First-principles data

Si: silicon with 1 B and 3 N added, and 3 Si removed, structure 2f87d0 by r2SCAN => energy from the start -0.89 eV